DFT results

| crystal | system | method | remark | transition level above valence band of bixbyite In2O3 (+1/0) [eV] | transition level below conduction band of bixbyite In2O3 (+1/0) [eV] | transition level above valence band of amorphous Al2O3 (+1/0) [eV] | transition level below conduction band of amorphous Al2O3 (+1/0) [eV] |
|---|---|---|---|---|---|---|---|
| O vacancy near the amorphous-Al2O3/bixbyite-In2O3(001) interface | 4.1 Å into the amorphous Al2O3 from interface 2, at a site bonded to 3 Al | hybrid DFT (HSE06) | one site in one model; one charge is only metastable; this method missed its lab check | 3.84 | -1.24 | 3.54 | 1.89 |